DFT results

When the reaction O-Fe(iPr-amd)* + H2O → O-Fe(OH)* + HiPr-amd (co-reactant's ligand exchange; following O-H* + Fe(iPr-amd)2 → O-Fe(iPr-amd)* + HiPr-amd; the grafted Fe is bonded to one O and one OH of the surface; iPr-amd = N,N'-diisopropylacetamidinato) on α-cristobalite SiO2(101) with 4.9 single silanols per nm² (1.63 nm² cell) is calculated with HSE06-D3(BJ)//r²SCAN+rVV10 (remark: not checked against measurements), the adsorption energy before reaction (negative if bound) is -0.79 eV, the reaction energy with both reactants and products at infinite separation is 0.81 eV, the energy change from the separated reactants to the separated products, at the energetically preferred site found is 0.40 eV, the pre-desorption reaction energy, from separated reactants to adsorbed products is -0.99 eV and the product desorption energy is 1.81 eV.